DFT results

Formula  Theory  Remark  Result
CuGaSe₂ (110)/SiC (110) [F-43m] stack  r2SCAN+rVV10  -  ideal work of separation (W_sep) 1.56 J m⁻²; closest atomic contact across the interface 1.96 Å; interface dipole -0.447 eV
Pnnm CuSe2(010) on I4/mcm Hf2Ge(211)  r2SCAN+rVV10  -  ideal work of separation (W_sep) 2.78 J m⁻²; closest atomic contact across the interface 2.35 Å; work function of CuSe₂ minus that of Hf₂Ge 0.944 eV
BiCuS₂ (100)/LaOF (101) stack  r2SCAN+rVV10  -  ideal work of separation (W_sep) 0.749 J m⁻²; closest atomic contact across the interface 2.15 Å; interface dipole 0.733 eV
MgGeN₂ (010)/Sr₂Ge (001) stack  r2SCAN+rVV10  -  ideal work of separation (W_sep) 1.43 J m⁻²; closest atomic contact across the interface 1.93 Å; interface dipole 1.57 eV
F-43m BN(110) on I4/mmm XeF2(101)  r2SCAN+rVV10  -  ideal work of separation (W_sep) 1.80 J m⁻²; closest atomic contact across the interface 1.34 Å; interface dipole -0.828 eV
SrZn₂As₂ (10-11)/CaCd₂As₂ (10-11) stack  r2SCAN+rVV10  -  ideal work of separation (W_sep) 1.17 J m⁻²; closest atomic contact across the interface 2.55 Å; interface dipole -0.210 eV
PrNbO₄ (22-1)/Ge (111) stack  r2SCAN+rVV10  -  ideal work of separation (W_sep) 1.25 J m⁻²; closest atomic contact across the interface 1.87 Å; interface dipole -1.43 eV
Mg(0001) on BaF2(111) (fluorite structure)  r2SCAN+rVV10  this method failed a lab check: a work of adhesion's change between two substrates  separation work 0.390 J m⁻²; metal–substrate work of adhesion W_a (not exceeding 2σ_metal) 0.387 J m⁻²; angle of contact 115 deg
Pm-3m ScPd3(111) on R-3m HgIn(01-12)  r2SCAN+rVV10  -  ideal work of separation (W_sep) 2.43 J m⁻²; closest atomic contact across the interface 2.67 Å; work function of ScPd₃ minus that of HgIn 0.471 eV
BaNb₄O₆ (001)/Cu (110) stack, lattice match 3  r2SCAN+rVV10  -  ideal work of separation (W_sep) 1.49 J m⁻²; closest atomic contact across the interface 2.01 Å; work function of BaNb₄O₆ minus that of Cu -1.22 eV
Ca₄As₂O (001)/Si (110) stack, lattice match 2  r2SCAN+rVV10  -  ideal work of separation (W_sep) 1.07 J m⁻²; closest atomic contact across the interface 2.44 Å; interface dipole -2.47 eV
P4/nmm PrOBr(001) on P4/nmm SnO(001)  r2SCAN+rVV10  -  ideal work of separation (W_sep) 0.178 J m⁻²; closest atomic contact across the interface 3.95 Å; interface dipole -0.164 eV